formula & symmetry & case & theory & atomic volume [Å³/atom] \\
\hline
Pb$_2$Cd$_2$SeTe$_3$ & Pmmm & - & MACE-MPA-0 (machine-learned potential) & 31 \\
Au$_9$HgSn$_2$ & C2 & under biaxial strain of +2% in the (001) plane & DFT (PBE) & 20 \\